Calculated properties

Within HSE06, TiSc (space group P-6m2, no. 187) (1/1 superlattice) (remark: doubtful: it includes the strain energy of another functional's geometry) is found to have an enthalpy of formation of 0.13 eV/atom.
Ti2Zn2InGa (space group P-6m2) was studied in optB88-vdW (remark: doubtful: it includes the strain energy of another functional's geometry), where its enthalpy of formation equals -0.16 eV/atom.
Cu<sub>6</sub>Tl<sub>2</sub>SeS<sub>3</sub> (space group Cm, no. 8) was studied in r2SCAN+SOC (remark: doubtful: it includes the strain energy of another functional's geometry), where its enthalpy of formation equals -0.26 eV/atom.
Within HSE06, CdCu<sub>2</sub>GeS<sub>2</sub>Te<sub>2</sub> (space group Fmm2, no. 42) is found to have an enthalpy of formation of -0.37 eV/atom.
Within MACE-MPA-0 (machine-learned potential), RhRbSe<sub>2</sub> (space group R-3m, no. 166) is found to have an enthalpy of formation of -0.68 eV/atom.
Within SevenNet-0 (machine-learned potential), AgPt7Ge2 (space group Cm) (remark: doubtful: it relaxed to a cell whose proportions differ from the given one's by over 8%) is found to have an enthalpy of formation of -0.21 eV/atom.
Within r2SCAN+rVV10, PtSn<sub>2</sub>S<sub>6</sub> (space group P-3m1, no. 164) is found to have an enthalpy of formation of -0.56 eV/atom.
Al<sub>3</sub>AuMg<sub>2</sub> (space group R-3m, no. 166) was studied in vdW-DF-cx, where its enthalpy of formation equals -0.19 eV/atom.
Y6Mg2AlIn3 (space group I4mm) was studied in LDA (remark: doubtful: it includes the strain energy of another functional's geometry), where its enthalpy of formation equals -0.40 eV/atom.
Within LDA, CuInPd (space group P21/m) (remark: doubtful: it includes the strain energy of another functional's geometry) is found to have an enthalpy of formation of -0.30 eV/atom.
CuZr<sub>4</sub>Mg (space group P4/mmm, no. 123) was studied in LDA, where its enthalpy of formation equals -0.07 eV/atom.
AlAg<sub>6</sub>Mg (space group P-6m2, no. 187) was studied in MACE-MPA-0 (machine-learned potential), where its enthalpy of formation equals -0.12 eV/atom.